{"formula": "amorphous Zr₀.₇₆Y₀.₁₆La₀.₀₈O₁.₈₈", "xc": "r2SCAN+rVV10", "remark": "a learned potential made the glass", "density [g/cm^3]": 5.518, "Young's modulus (Y) [GPa]": 132.111, "average cation CN": 6.554, "average bond distance [angstrom]": 2.195, "ΔE_form [eV/atom]": -3.719}
{"formula": "amorphous In37Ga35Sn28 oxide", "xc": "r2SCAN+rVV10", "remark": "a learned potential made the glass", "density [g/cm^3]": 6.327, "Young's modulus (Y) [GPa]": 114.598, "average cation CN": 5.408, "average bond distance [angstrom]": 2.053, "ΔE_form [eV/atom]": -1.841}
{"formula": "amorphous Al₂O₃-SiO₂-TiO₂ (37 mol% Al₂O₃ and 24.7 mol% TiO₂, balance SiO₂)", "xc": "r2SCAN+rVV10", "remark": "a learned potential made the glass", "density [g/cm^3]": 3.028, "Young's modulus (Y) [GPa]": 113.593, "average cation CN": 4.459, "average bond distance [angstrom]": 1.781, "ΔE_form [eV/atom]": -3.129}
{"formula": "amorphous Y₂O₃/B₂O₃-doped SiO₂ (12.7 mol% Y₂O₃ and 2.9 mol% B₂O₃)", "xc": "r2SCAN+rVV10", "remark": "a learned potential made the glass", "density [g/cm^3]": 2.846, "Young's modulus (Y) [GPa]": 68.053, "average cation CN": 4.423, "average bond distance [angstrom]": 1.823, "ΔE_form [eV/atom]": -3.125}
{"formula": "amorphous Sn₀.₅₃In₀.₃₅Zn₀.₁₂O₁.₇₀₅", "xc": "r2SCAN+rVV10", "remark": "a learned potential made the glass", "density [g/cm^3]": 6.67}
{"formula": "amorphous Mo₇₇Si₂₃", "xc": "r²SCAN", "remark": "a learned potential made the glass", "density [g/cm^3]": 8.78}
{"formula": "amorphous Fe₆₂P₂₁Si₁₇", "xc": "r²SCAN", "remark": "a learned potential made the glass", "density [g/cm^3]": 6.515, "average CN": 11.285, "average bond distance [angstrom]": 2.526, "ΔE_form [eV/atom]": -0.135}
{"formula": "amorphous B32Ge23Zr23Si22 oxide", "xc": "r2SCAN+rVV10", "remark": "a learned potential made the glass", "density [g/cm^3]": 3.311, "Young's modulus (Y) [GPa]": 55.509, "average cation CN": 4.124, "average bond distance [angstrom]": 1.739, "ΔE_form [eV/atom]": -2.673}